Computed values

crystal  space group  system  theory  remark  result  experimental value
InGaAl2N4  I-4  (100) surface, 11.3 Å film  DFT-r2SCAN  -  ionization potential 5.0 eV  -
ZrTa5C6  P-3m1  -  PET-OMat-S (machine-learned potential)  -  c44 215.0 GPa; VRH Poisson's ratio 0.241  -
Pt₃NiAl₆  P3m1, No. 156  palladium at the platinum position (site 2 of 3), 1/9 substitution  DFT-PBEsol  -  D(E) averaged from about 0.4 eV below to about 0.4 eV above E_F 0.221 states/eV per atom  -
sinoite (disilicon dinitride oxide)  -  (010) facet, film 11.1 angstroms in thickness  DFT-PBEsol  -  electron affinity 3.6 eV  -
hafnium oxide (HfO₂)  Pca2₁, No. 29  (100) facet, film 5.2 angstroms in thickness  HSE06@PBE  -  calculated bandgap 5.9 eV  bulk HfO2 (phase not stated): band gap 5.8 eV (approximate)
AlSc₄N₅  R3̄m, No. 166  -  HSE03  -  calculated widest DOS gap near the Fermi level E_F 0.969 eV; calculated HOMO-LUMO gap 0.969 eV  -
Pt₂GeSi  -  thin film exposing the (100) face, thickness ≈ 7 Å, indices referred to the ordered cell, Sn substituted for the outermost Ge  DFT-PBE  -  work function Φ 4.7 eV  -
Cu2Bi2Al2S3Cl8  P63/m  -  PBE+D3(BJ)  -  atomic volume 25 Å³ per atom  -
BaPbTi₂O₆  P4mm, No. 99  neutral lead self-interstitial, 30-atom host supercell  DFT-PBEsol  -  greatest distance moved by any host atom 0.984 Å  -
HfW₂TiO₈  Cmmm, No. 65  (010) facet, film 6.9 angstroms in thickness  DFT-PBE  doubtful: it includes the strain energy of another functional's geometry  γ_surf 0.8 J m-2  -
In₂TeS  Pmn2₁, No. 31  (100) facet, film 4.2 angstroms in thickness  DFT-HSE06  doubtful  calculated bandgap 1.6 eV  -
MgCdZn₂S₄  P3m1, No. 156  neutral missing sulfur atom (next to 1 Cd and 3 Zn), 32-atom host supercell  DFT-PBE  -  average nearest-neighbor outward relaxation at the defect site -0.109 Å; greatest distance moved by any host atom 0.853 Å  -
AlGaS3  R3c  -  DFT-PBEsol  -  electron band mass 0.17 m_e  -
In₄P₃As  R3m, No. 160  neutral missing indium atom (site 3 of 4), 32-atom supercell under +1% (0001) biaxial strain ({111} of the parent cubic lattice), pure-element chemical potentials  vdW-DF-C09  doubtful: it includes the strain energy of another functional's geometry  defect formation enthalpy ΔH_f 3.6 eV  -
Na₂PtO₂  Immm, No. 71  (010) facet, film 4.6 angstroms in thickness  PET-OMAD-S (machine-learned potential)  -  γ_surf 0.6 J m-2  -
EuGe2-type calcium disilicide  P3̄m1, No. 164  (112̄0) facet, film 9.7 angstroms in thickness  DFT-PBEsol  -  work function Φ 4.0 eV  -